First-principles data

Within transition-state theory on rev-vdW-DF2//r²SCAN+rVV10, the etch step (*Si)2(*SiCl)SnCl + Cl2(g) → (*Si)(*SiCl)SnCl2 + *SiCl (Cl2 breaking the Sn-Si back bond; Sn in place of the reacting Si atom) on Cl/Si(100)-(2×1) with Cl-Si-Si-Cl dimers (1.18 nm² surface cell) (remark: r2SCAN+rVV10 missed its lab check on barriers; a higher saddle may lie on the way; a lower path may exist) is found to have a log10 of the forward rate per vacant site (s⁻¹) from the gas at a reactant partial pressure of 1 Torr and 25 °C of -2.0, a log10 of the forward rate per vacant site (s⁻¹) from the gas at a reactant partial pressure of 1 Torr and 250 °C of -0.3, a log10 of the forward rate per vacant site (s⁻¹) from the gas at a reactant partial pressure of 1 Torr and 600 °C of 0.8, a log10 of the forward rate constant (s⁻¹) at 25 °C, starting from the adsorbed reactant of 4.5 and a log10 of the forward rate constant (s⁻¹) at 250 °C, starting from the adsorbed reactant of 7.5.